First-principles data

[optB86b-vdW] Ag3PSe4 in Pmn21, Si substituting for Se (site 1 of 3), 12.5% Si (remark: doubtful): net spin magnetization integrated over the cell = 0.250 μB, maximum local spin moment = 0.045 μB
[r2SCAN+rVV10] HfSn2S3Se3 in P3m1, As substituting for S (site 2 of 3), 1 in 12 (remark: doubtful: the moment doesn't fit the electron count, so bands are partly filled on this k-mesh): net spin magnetization integrated over the cell = 0.787 μB, maximum local spin moment = 0.173 μB
[r2SCAN+rVV10] HgAg2GeTe4 in I-4, no. 82, substitutional cobalt on the silver site (site 1 of 2), 1 in 8 (remark: doubtful: the moment doesn't fit the electron count, so bands are partly filled on this k-mesh): net spin magnetization integrated over the cell = 2.359 μB, maximum local spin moment = 2.094 μB
[TASK] scheelite-type WBaO4 in I41/a, no. 88, substitutional germanium on the tungsten site, 1 in 4: net spin magnetization integrated over the cell = 1.998 μB, maximum local spin moment = 0.575 μB
[r2SCAN+D3(BJ)] ordered Cd0.5Zn1.5SnO4 in R-3m, no. 166, neutral vacant tin site, 28-atom cell: net spin magnetization integrated over the cell = 4 μB, maximum local spin moment = 0.763 μB
[PBEsol] ordered HfSn0.5Ge0.5O4 in Pmmm, no. 47, substitutional nitrogen on the oxygen site (next to 1 Hf and 2 Sn), 1 in 24: net spin magnetization integrated over the cell = 1 μB, maximum local spin moment = 0.684 μB
[r²SCAN] CrTl2AgCl6 in C2/m, no. 12, neutral chromium self-interstitial, 30-atom cell: net spin magnetization integrated over the cell = 15 μB, maximum local spin moment = 3.463 μB
[vdW-DF2] Zn2KBO3Br2 in R32, no. 155, substitutional antimony on the zinc site, 1 in 14: net spin magnetization integrated over the cell = 1.004 μB, maximum local spin moment = 0.279 μB
[r2SCAN+D3(BJ)-ATM] akimotoite (MgSiO3) in R-3, no. 148, substitutional gold on the silicon site, 1 in 8: net spin magnetization integrated over the cell = 1 μB, maximum local spin moment = 0.382 μB
[MS0] SiO2 in P-1, no. 2, substitutional beryllium on the silicon site (site 1 of 2), 1 in 12: net spin magnetization integrated over the cell = 2 μB, maximum local spin moment = 0.406 μB
[r²SCAN] Cr2Si2O7 in C2/m, Ni substituting for Cr, 1 in 6 (remark: not the ground state): net spin magnetization integrated over the cell = 16 μB, maximum local spin moment = 2.501 μB
[r²SCAN] IrFeTiHf in F-43m, no. 216, neutral vacant hafnium site, 32-atom cell (remark: doubtful: a reported test of magnetic order or of stability may not show what is said of it): net spin magnetization integrated over the cell = 9.356 μB